Computed values

PBEsol ΔSCF on r2SCAN geometries run on zircon-type HfSiO4, phosphorus–lanthanum complex (P_Si–La_Hf), charge -2, atom: P with 3 O at 1.57 Å and 1 Si at 2.30 Å, part of the defect (remark: such values missed their lab check, which had only other elements) finished: core-level P 2p binding-energy shift (relative to P on Si's site at charge +1) = -2.97 eV
HSE06 hybrid DFT run on 4H-SiC, oxygen–germanium complex (O_C–Ge_Si), lowest-energy configuration for each charge state (remark: its two charges lie on unlike sites or axes; not checked against measurements) finished: transition level above valence band (+2/+1) = 1.81 eV, pressure coefficient of the transition level's height above the valence band (+2/+1) = 12 meV/GPa, pressure coefficient of the transition level's depth below the conduction band (+2/+1) = -10 meV/GPa
r2SCAN+rVV10 run on Si0.5Ge0.5(100) with the buckled-dimer p(2×2) reconstruction, originally bare, with an adsorbed H density of 3.3 atoms nm⁻², surface area of 1.23 nm² per cell (remark: from a provisional projection; one random arrangement of the alloy) finished: mean ICOHP of the intact back bonds to Ge, Si before the modification (surface Ge bonded to 1 H of the added atoms) = -4.79 eV, mean ICOHP of the intact back bonds to Ge, Si after the modification (surface Ge bonded to 1 H of the added atoms) = -5.14 eV
HSE06 on r2SCAN+rVV10 geometries run on 2H-WSe2 (P63/mmc) doped on the Se site to Te/(Te + Se) = 6.25% (2.0×10²¹ cm⁻³), bulk layered host at its undoped r2SCAN+rVV10 lattice constants, regularly spaced neutral dopants, without spin-orbit effects (remark: not checked against measurements) finished: shift of the valence band edge on doping (aligned at the host's cores) = 0.021 eV, spectral weight kept by the valence band edge = 98 %, share of the valence band edge on Te = 1.5 %, shift of the conduction band edge on doping (aligned at the host's cores) = -0.040 eV, spectral weight kept by the conduction band edge = 98 %, share of the conduction band edge on Te = 4.6 %
r2SCAN meta-GGA run on a-Ga-Zn-O (cation ratio Ga:Zn = 5:1), Ga atom (with a share of the trapped electrons; neighbours O at 1.94, 1.96 and 1.99 Å; nearest metal Zn at 2.49 Å; 2.6 Å from the defect) at interstitial H (charge -1; as a hydroxyl; nearest metals Ga at 2.4 Å, Ga at 2.5 Å, Ga at 2.5 Å, Ga at 2.6 Å and Zn at 2.6 Å) (remark: a learned potential made the glass; metals trap two of the electrons; includes a lasting rearrangement of the glass) finished: gain of s electrons in the atom's sphere (relative to the same atom without the defect) = 0.15
HSE06-D3(BJ)//r2SCAN+rVV10 run on GaF3(01-12) at its fivefold site, ligand transfer F* + BCl3 → Cl* + BFCl2, which hands Cl to a top Ga atom (originally bonded to 5 F; already with 2 Cl in place of as many F), surface area of 2.01 nm² per cell (remark: not checked against measurements) finished: adsorption energy before reaction (negative if bound) = -1.11 eV
HSE06 hybrid DFT run on Si2N2O in Cmc21, Al on Si's site next to P on Si's site, charge +1, spin 1/2, about C1 symmetry, nucleus: N with 2 Si at 1.76 to 1.77 Å and 1 Al at 1.92 Å, with the most spin finished: principal ¹⁴N hyperfine value (smallest in size) = -11.8 MHz, principal ¹⁴N hyperfine value (middle in size) = -11.9 MHz, principal ¹⁴N hyperfine value (largest in size) = 97.2 MHz, core-polarization part of the isotropic ¹⁴N hyperfine coupling = -36.0 MHz
B3LYP-D4/C-PCM run on intermediate in the aqueous oxidation of the Si-H bond of Si(OSiH3)2(SiH3)-H (a cluster model of silicon's native oxide) by H2O2 with NH3, 3 further explicit waters, etchant at 1 mol/L, its parts already together, multistep oxidation; at this point: adduct finished: Si-H distance (bond to the leaving group) = 1.490 Å
PBEsol ΔSCF on r2SCAN+rVV10 geometries run on amorphous Si3N4 surface bearing 4.3 F nm⁻² and 4.3 NH nm⁻², C atom (bonded to H and 2 C; one of 3 alike) of intact adsorbed pyridine, adsorbate coverage of 0.86 per nm² (remark: its lab check passed, but had no case like this; one small patch, and a learned potential made the glass; the surface is metastable, as it has a lower form; less sure, as electrons probably drifted into a level that the hole pulls down) finished: core-level C 1s binding energy (from the vacuum level of the adsorbate-free surface, calibrated to one measured line) = 291.21 eV
RPBE run on a 4-atom Fe cluster on bare NiAl(110), lowest form found, unreacted with the surface (remark: the same calculation in r2SCAN+rVV10 missed its lab check) finished: binding energy per atom against isolated adatoms (positive if bound) = 0.39 eV, energy to detach one atom as an isolated adatom = 0.54 eV, energy per atom relative to the bulk metal = 1.00 eV, binding energy per atom against free atoms (positive if bound) = 3.27 eV, energy to split into adsorbed clusters of 2 and 2 atoms = 1.32 eV
RPBE + harmonic transition-state theory on rescaled r2SCAN geometries and vibrations run on IrAl in Pm-3m, No. 221, iodine interstitial migration (remark: not checked against measurements; the real crystal is probably full of vacancies, unlike this ideal one; the small cell strains the interstitial, raising its energy; the small cell strains the saddle, raising its energy; most of the impurity would be trapped at vacancies, so a measured diffusivity would be lower) finished: log10 of the diffusivity in m²/s (100 °C) = -22.0, log10 of the diffusivity in m²/s (400 °C) = -15.3, log10 of the diffusivity in m²/s (800 °C) = -12.1, activation energy of diffusion (Arrhenius slope at 400 °C) = 1.12 eV, log10 of the diffusion prefactor D0 in m²/s (400 °C) = -6.9
HSE06 ΔSCF on r2SCAN+rVV10 geometries run on amorphous SiO2 surface at a coverage of 4.1 Si-CH3 groups per nm², C atom (in C5H8O2; bonded to 3 H and C; one of 2 alike) of reacted acetylacetone (enol) (turned into C6H11O2 (with CH3 from the slab, on Si)), adsorbate coverage of 0.69 per nm² (remark: not checked against measurements; one small patch, and a learned potential made the glass; other products may be lower) finished: core-level C 1s binding-energy shift (relative to C bonded to 3 H and C in gaseous Hacac, a mean over 2 such atoms) = -1.24 eV